Relaxed structures from a DFT study of C on P's site at the In core of the 90° Shockley partial in InP (F-43m)

They can include metastable forms and reference structures, such as a clean host or a free molecule. Learned potentials proposed many of the starting structures, and made any amorphous part.

The defect in the dipole's cell (CIn288P287, charge -1), relaxed in r2SCAN:
576
Lattice="20.4103 -20.5032 0.021 22.9027 20.5032 -0.0398 0 0 16.707" pbc="T T T"
P 11.417 -10.661 0.024
P 21.138 -7.263 0.003
P 28.303 -7.27 0.001
In 23.548 -6.4 0
In 30.702 -6.437 0.021
In 8.959 -6.343 0.018
P 30.781 -3.867 0.008
P 37.692 -3.934 -0.002
P 8.866 -3.788 0.015
P 23.695 -3.838 -0.004
In 3.967 -2.973 0.007
In 18.928 -2.983 -0.002
P 19.361 -0.451 -0.009
In 1.118 0.427 0.001
In 8.194 0.423 0.026
P 36.878 2.938 -0.006
P 22.059 2.99 -0.014
In 24.475 3.865 -0.014
P 17.42 6.429 -0.003
P 24.594 6.421 -0.008
P 31.881 6.365 0.039
In 19.808 7.27 -0.01
In 27.014 7.27 -0.001
In 34.306 7.259 -0.006
P 12.644 9.774 -0.02
P 19.833 9.824 0.001
P 27.053 9.831 -0.006
In 15.033 10.611 0.025
In 22.226 10.689 -0.011
In 29.473 10.696 0.008
P 22.181 13.248 -0.016
P 29.447 13.258 -0.014
In 17.388 14.019 -0.006
In 24.585 14.106 -0.021
In 19.638 17.492 -0.031
P 3.543 -0.437 0.062
In 31.863 3.785 0.113
P 15.004 13.165 0.084
In 14.526 0.594 0.206
In 33.184 -3.09 0.287
P 33.932 -0.617 0.902
In 12.038 0.604 1.497
P 36.005 -0.629 1.743
P 12.75 -3.7 1.927
P 11.399 3.059 1.92
In 12.673 -6.277 2.031
P 30.051 -0.498 2.006
In 25.385 0.445 1.99
In 40.851 0.449 2.039
In 6.804 3.887 1.995
In 13.769 3.922 2.016
In 9.088 7.234 1.988
In 23.226 17.512 2.05
P 22.844 20.059 2.046
P 17.626 -17.505 2.09
In 20.041 -16.649 2.094
P 19.915 -14.094 2.093
P 27.091 -14.068 2.056
In 15.031 -13.26 2.1
In 22.326 -13.244 2.088
P 15.035 -10.681 2.096
P 22.287 -10.685 2.088
P 29.453 -10.713 2.063
In 31.856 -9.915 2.079
In 10.215 -9.752 2.117
In 17.465 -9.821 2.096
In 24.689 -9.826 2.086
P 31.843 -7.371 2.089
P 17.517 -7.255 2.101
P 24.721 -7.268 2.086
P 10.233 -7.167 2.105
In 19.945 -6.403 2.093
In 27.122 -6.427 2.084
P 27.228 -3.866 2.076
P 5.227 -3.81 2.107
P 20.1 -3.843 2.098
In 36.514 -3.144 2.101
In 22.523 -2.967 2.08
In 29.623 -3.042 2.093
In 7.652 -2.901 2.139
In 15.277 -2.921 2.061
P 15.904 -0.439 2.12
P 22.946 -0.426 2.057
In 4.796 0.434 2.128
In 18.272 0.429 2.106
P 4.422 2.982 2.059
P 18.466 2.987 2.058
P 25.701 2.994 2.061
In 35.545 3.725 2.081
In 28.155 3.827 2.072
In 20.863 3.851 2.071
P 35.507 6.323 2.07
P 20.993 6.408 2.08
P 28.24 6.395 2.081
P 13.828 6.464 2.063
In 30.673 7.246 2.132
In 16.227 7.251 2.085
In 23.392 7.278 2.081
P 16.24 9.801 2.111
P 23.432 9.838 2.08
P 30.705 9.827 2.097
In 18.627 10.655 2.091
In 25.842 10.7 2.081
P 18.583 13.211 2.093
P 25.812 13.262 2.072
In 20.968 14.084 2.075
In 28.23 14.134 2.077
P 20.838 16.642 2.058
In 34.223 -6.549 2.218
P 7.248 -0.367 2.25
P 33.032 2.887 2.251
P 34.166 -4.007 2.407
In 32.353 0.417 2.65
P 12.319 -0.411 3.88
In 28.83 0.429 4.038
In 37.088 0.428 3.993
In 11.647 -2.874 4.095
P 26.446 -0.44 4.129
P 39.567 -0.436 4.058
P 14.905 2.976 4.108
P 7.881 3.103 4.131
In 39.293 3.842 4.132
In 10.278 3.926 4.056
P 10.256 6.471 4.106
P 24.44 16.652 4.143
In 19.638 17.526 4.134
P 21.242 -17.517 4.177
In 23.651 -16.664 4.172
P 16.276 -14.1 4.182
P 23.514 -14.109 4.175
In 25.914 -13.261 4.162
In 18.701 -13.247 4.18
P 11.42 -10.672 4.197
P 18.678 -10.686 4.179
P 25.858 -10.706 4.169
In 28.261 -9.894 4.156
In 13.834 -9.756 4.174
In 21.094 -9.832 4.177
P 21.141 -7.272 4.176
P 28.252 -7.345 4.169
P 13.859 -7.173 4.154
In 30.661 -6.602 4.183
In 16.312 -6.359 4.185
In 23.546 -6.404 4.171
In 9.032 -6.226 4.197
P 30.642 -4.074 4.164
P 37.704 -3.905 4.204
P 16.432 -3.798 4.192
P 23.687 -3.846 4.167
P 9.067 -3.624 4.202
In 3.944 -2.984 4.185
In 18.897 -2.96 4.178
In 26.092 -2.988 4.162
P 3.545 -0.442 4.174
P 19.36 -0.429 4.235
In 1.142 0.435 4.151
In 14.717 0.405 4.198
In 21.787 0.439 4.176
P 22.067 2.991 4.156
P 29.352 2.95 4.184
P 36.851 2.973 4.15
In 17.293 3.827 4.155
In 24.487 3.857 4.15
P 17.399 6.388 4.174
P 24.609 6.42 4.162
P 31.877 6.356 4.244
In 19.791 7.246 4.169
In 34.308 7.244 4.165
In 12.653 7.274 4.154
In 27.027 7.283 4.165
P 12.639 9.819 4.169
P 19.824 9.804 4.175
P 27.077 9.852 4.164
In 15.046 10.606 4.207
In 22.218 10.676 4.17
In 29.499 10.739 4.176
P 22.174 13.235 4.163
P 29.509 13.319 4.161
In 17.392 14.04 4.187
In 24.577 14.096 4.158
In 31.846 3.776 4.333
P 15.025 13.149 4.262
In 8.37 0.587 4.385
In 32.928 -3.129 4.486
P 32.254 -0.637 5.127
In 10.849 0.598 5.678
P 30.175 -0.633 5.948
P 36.122 -0.501 6.137
In 40.825 0.435 6.148
In 29.584 -3.129 6.237
In 25.357 0.461 6.245
P 11.415 3.054 6.165
In 20.874 3.839 6.247
In 13.809 3.852 6.218
In 28.118 3.858 6.244
P 13.829 6.412 6.233
In 9.074 7.261 6.212
P 25.803 13.245 6.244
In 20.971 14.094 6.248
In 28.218 14.112 6.243
P 20.836 16.655 6.226
In 23.225 17.526 6.228
P 22.855 20.077 6.196
P 17.609 -17.514 6.262
In 20.034 -16.662 6.267
P 19.907 -14.104 6.27
P 27.085 -14.069 6.269
In 22.321 -13.256 6.266
In 15.072 -13.214 6.271
P 22.281 -10.695 6.266
P 29.451 -10.691 6.256
P 15.05 -10.647 6.261
In 31.855 -9.889 6.284
In 10.216 -9.757 6.284
In 17.481 -9.811 6.265
In 24.683 -9.835 6.255
P 17.53 -7.253 6.259
P 24.709 -7.279 6.261
P 31.844 -7.344 6.297
P 10.231 -7.172 6.283
In 27.114 -6.463 6.262
In 19.954 -6.401 6.262
In 12.672 -6.288 6.27
P 27.193 -3.904 6.26
P 5.204 -3.839 6.266
P 20.104 -3.845 6.256
P 12.741 -3.707 6.279
In 36.506 -3.051 6.276
In 22.527 -2.974 6.257
In 7.618 -2.913 6.271
In 15.248 -2.905 6.303
P 6.999 -0.428 6.323
P 22.953 -0.435 6.262
In 4.631 0.426 6.3
In 18.114 0.433 6.311
P 4.391 2.983 6.255
P 18.47 2.979 6.253
P 25.677 3.007 6.252
In 35.637 3.848 6.28
In 6.771 3.883 6.252
P 20.992 6.4 6.256
P 28.228 6.418 6.263
P 35.556 6.409 6.256
In 16.221 7.238 6.267
In 23.394 7.267 6.25
In 30.659 7.272 6.308
P 16.238 9.791 6.294
P 23.431 9.828 6.255
P 30.699 9.845 6.272
In 18.629 10.644 6.264
In 25.841 10.685 6.253
P 18.593 13.198 6.265
In 34.235 -6.536 6.365
P 15.655 -0.371 6.425
P 33.217 2.942 6.432
P 34.19 -3.989 6.484
In 33.843 0.464 6.822
P 10.582 -0.415 8.057
In 29.127 0.436 8.191
In 37.361 0.405 8.17
In 25.905 -13.206 8.345
P 25.876 -10.655 8.347
In 28.286 -9.838 8.348
P 13.889 -7.214 8.341
P 16.483 -3.839 8.349
P 23.696 -3.838 8.347
In 26.103 -2.964 8.34
In 11.276 -2.88 8.275
P 39.747 -0.452 8.28
P 19.362 -0.448 8.347
P 26.643 -0.433 8.258
In 21.763 0.443 8.329
P 36.879 2.939 8.346
P 7.933 2.984 8.325
P 22.054 2.993 8.347
P 29.386 2.979 8.31
P 14.985 3.105 8.333
In 10.299 3.887 8.3
In 17.358 3.896 8.35
In 24.472 3.866 8.342
In 39.296 3.856 8.323
P 10.254 6.437 8.3
P 24.593 6.421 8.347
In 12.656 7.238 8.329
In 19.822 7.279 8.348
In 34.306 7.26 8.348
P 12.646 9.785 8.337
P 27.052 9.83 8.349
In 22.233 10.694 8.344
P 22.184 13.252 8.338
P 29.442 13.255 8.341
In 17.39 14.022 8.349
In 24.589 14.109 8.334
P 24.458 16.666 8.316
In 19.639 17.494 8.322
P 21.232 -17.519 8.359
In 23.638 -16.661 8.368
P 16.281 -14.088 8.362
P 23.517 -14.1 8.356
In 18.706 -13.237 8.36
P 11.416 -10.66 8.378
P 18.677 -10.676 8.358
In 13.841 -9.785 8.358
In 21.094 -9.825 8.354
P 21.139 -7.263 8.355
P 28.306 -7.277 8.354
In 8.953 -6.35 8.374
In 16.334 -6.39 8.353
In 23.549 -6.401 8.351
In 30.703 -6.439 8.374
P 30.782 -3.869 8.361
P 37.693 -3.931 8.352
P 8.856 -3.797 8.377
In 3.969 -2.969 8.364
In 18.927 -2.981 8.353
P 3.545 -0.432 8.43
In 1.12 0.429 8.36
In 8.185 0.409 8.405
P 17.434 6.441 8.356
P 31.881 6.365 8.393
In 27.013 7.269 8.354
P 19.839 9.832 8.355
In 15.038 10.619 8.384
In 29.471 10.693 8.363
P 15.005 13.171 8.439
In 31.862 3.785 8.466
In 33.184 -3.091 8.64
In 14.523 0.591 8.558
P 33.932 -0.617 9.255
In 12.044 0.634 9.863
P 36.005 -0.629 10.096
P 12.744 -3.681 10.312
In 25.386 0.445 10.343
P 17.626 -17.504 10.442
In 20.042 -16.648 10.447
P 19.916 -14.094 10.446
P 27.087 -14.058 10.419
In 22.327 -13.244 10.444
P 15.036 -10.681 10.449
P 22.288 -10.685 10.44
P 29.452 -10.702 10.433
In 31.857 -9.91 10.441
In 17.466 -9.821 10.449
In 24.69 -9.826 10.44
P 31.844 -7.367 10.444
P 24.722 -7.268 10.438
In 19.946 -6.404 10.445
In 27.123 -6.428 10.435
In 12.67 -6.263 10.397
P 27.228 -3.866 10.427
P 20.101 -3.843 10.45
In 22.524 -2.967 10.432
In 29.623 -3.041 10.445
In 15.278 -2.92 10.417
P 30.051 -0.498 10.358
P 22.947 -0.426 10.411
In 40.851 0.45 10.393
P 4.42 2.983 10.431
P 25.702 2.994 10.415
P 11.395 3.061 10.424
In 35.545 3.725 10.433
In 28.156 3.827 10.425
In 6.797 3.898 10.413
In 13.767 3.926 10.406
In 20.867 3.851 10.442
P 35.507 6.323 10.423
P 20.994 6.409 10.44
P 28.24 6.395 10.435
P 13.83 6.469 10.44
In 9.082 7.247 10.403
In 16.229 7.253 10.446
In 23.393 7.279 10.438
P 23.433 9.84 10.436
In 18.629 10.657 10.446
In 25.843 10.702 10.436
P 18.584 13.212 10.447
P 25.814 13.264 10.426
In 20.969 14.085 10.43
In 28.231 14.138 10.433
P 20.838 16.642 10.411
In 23.227 17.513 10.404
P 22.843 20.06 10.401
In 15.031 -13.26 10.452
In 10.216 -9.75 10.472
P 17.519 -7.256 10.454
P 10.234 -7.165 10.46
P 5.229 -3.806 10.462
In 36.514 -3.143 10.455
In 7.652 -2.887 10.504
P 15.905 -0.441 10.468
In 4.813 0.437 10.497
In 18.272 0.43 10.463
P 18.471 2.988 10.453
In 30.673 7.247 10.486
P 16.241 9.803 10.467
P 30.706 9.828 10.451
In 34.224 -6.547 10.575
P 7.269 -0.351 10.643
P 33.032 2.887 10.603
P 34.166 -4.005 10.761
In 32.353 0.417 11.004
P 12.276 -0.336 12.276
In 37.087 0.428 12.346
P 39.565 -0.437 12.41
In 28.83 0.429 12.391
P 21.233 -17.518 12.533
In 23.64 -16.663 12.535
P 16.277 -14.101 12.534
P 23.512 -14.107 12.532
In 25.913 -13.258 12.53
In 18.701 -13.247 12.532
P 18.678 -10.686 12.532
P 25.855 -10.702 12.526
In 28.255 -9.882 12.519
In 13.834 -9.756 12.528
In 21.094 -9.832 12.529
P 21.141 -7.273 12.528
P 28.249 -7.335 12.525
P 13.861 -7.172 12.509
In 30.661 -6.598 12.539
In 16.314 -6.359 12.539
In 23.547 -6.404 12.524
P 30.642 -4.071 12.518
P 16.434 -3.799 12.545
P 23.687 -3.847 12.519
In 3.942 -2.984 12.54
In 18.899 -2.963 12.531
In 26.092 -2.988 12.514
In 11.634 -2.806 12.471
P 3.544 -0.443 12.529
P 26.447 -0.439 12.482
In 1.142 0.435 12.506
In 14.703 0.403 12.537
In 21.786 0.436 12.53
P 14.852 2.972 12.508
P 22.074 2.988 12.518
P 29.353 2.95 12.536
P 36.85 2.973 12.503
P 7.934 3.13 12.51
In 17.24 3.821 12.536
In 39.292 3.842 12.484
In 24.491 3.856 12.507
P 10.267 6.445 12.49
P 17.39 6.38 12.534
P 24.61 6.42 12.518
In 19.782 7.24 12.527
In 34.309 7.244 12.518
In 12.648 7.28 12.542
In 27.028 7.284 12.52
P 12.64 9.825 12.526
P 19.82 9.799 12.53
P 27.079 9.853 12.519
In 22.214 10.674 12.525
In 29.501 10.742 12.53
P 22.173 13.233 12.517
P 29.512 13.322 12.515
In 17.392 14.039 12.542
In 24.575 14.095 12.512
P 24.439 16.65 12.497
In 19.638 17.526 12.488
P 11.42 -10.672 12.55
In 9.035 -6.218 12.551
P 37.704 -3.905 12.558
P 9.069 -3.618 12.56
P 19.36 -0.433 12.589
P 31.878 6.356 12.597
In 15.046 10.605 12.566
P 15.026 13.148 12.617
In 31.847 3.777 12.686
In 10.381 3.885 12.693
In 32.928 -3.128 12.841
In 8.472 0.611 12.771
P 32.254 -0.636 13.48
In 10.967 0.92 14.108
P 30.175 -0.631 14.302
P 36.123 -0.501 14.491
In 40.822 0.434 14.502
C 11.387 3.076 14.488
P 22.851 20.073 14.547
P 17.603 -17.516 14.616
In 20.026 -16.662 14.62
P 19.904 -14.104 14.624
P 27.091 -14.072 14.626
In 22.317 -13.254 14.621
In 15.073 -13.216 14.623
P 15.052 -10.65 14.612
P 22.279 -10.694 14.621
P 29.449 -10.684 14.613
In 31.852 -9.885 14.64
In 10.217 -9.755 14.637
In 17.481 -9.811 14.619
In 24.68 -9.833 14.612
P 17.531 -7.253 14.612
P 24.707 -7.277 14.616
P 10.233 -7.169 14.635
In 27.111 -6.456 14.617
In 19.955 -6.402 14.615
In 12.672 -6.28 14.62
P 27.192 -3.899 14.614
P 5.205 -3.84 14.619
P 20.106 -3.847 14.609
P 12.746 -3.699 14.625
In 29.584 -3.127 14.591
In 36.506 -3.051 14.629
In 22.528 -2.976 14.611
In 7.617 -2.905 14.621
P 22.954 -0.438 14.615
In 4.649 0.425 14.646
In 25.357 0.46 14.599
P 4.385 2.981 14.61
P 18.462 2.973 14.605
P 25.683 3.006 14.606
In 13.479 3.72 14.55
In 20.864 3.836 14.601
In 35.637 3.848 14.633
In 6.768 3.871 14.602
In 28.122 3.858 14.598
P 13.798 6.323 14.584
P 20.989 6.397 14.61
P 28.23 6.418 14.616
P 35.556 6.408 14.609
In 16.173 7.196 14.621
In 9.085 7.268 14.578
In 23.391 7.264 14.604
P 16.225 9.76 14.648
P 23.429 9.825 14.609
P 30.701 9.846 14.625
In 18.613 10.628 14.618
In 25.84 10.685 14.606
P 18.587 13.186 14.619
P 25.803 13.244 14.598
In 20.965 14.087 14.602
In 28.218 14.113 14.596
P 20.832 16.649 14.579
In 23.222 17.522 14.582
P 31.844 -7.34 14.651
In 34.235 -6.535 14.72
In 15.251 -2.9 14.655
P 7.017 -0.424 14.656
In 18.105 0.428 14.661
In 30.661 7.273 14.661
P 34.19 -3.988 14.838
P 15.649 -0.37 14.771
P 33.217 2.942 14.786
In 33.843 0.465 15.176
In 10.428 3.773 16.345
P 10.594 -0.38 16.368
In 29.127 0.436 16.545
In 37.361 0.405 16.524
In 11.28 -2.848 16.601
P 39.746 -0.453 16.634
P 26.643 -0.433 16.613
P 7.996 2.992 16.644
P 14.913 3.106 16.616
P 10.263 6.358 16.624
In 12.638 7.224 16.648
P 21.223 -17.521 16.711
In 23.626 -16.662 16.714
P 16.28 -14.088 16.716
P 23.515 -14.101 16.709
In 18.704 -13.237 16.715
In 25.904 -13.209 16.691
P 18.676 -10.676 16.713
P 25.874 -10.656 16.702
In 13.843 -9.789 16.708
In 21.093 -9.824 16.709
In 28.281 -9.829 16.698
P 13.893 -7.22 16.684
In 16.335 -6.389 16.706
P 16.485 -3.838 16.702
In 26.102 -2.962 16.696
In 21.761 0.441 16.681
P 29.388 2.979 16.665
In 17.294 3.883 16.673
In 39.294 3.855 16.679
P 24.456 16.663 16.669
